TlTeS [P1] was studied in GGA-PBEsol (remark: without LO-TO splitting), where its top optical phonon equals 311 cm-1.
Within GGA-PBEsol, In2Al2AsSb3 [Pmm2] (remark: without LO-TO splitting) is found to have a top optical phonon of 323 cm-1.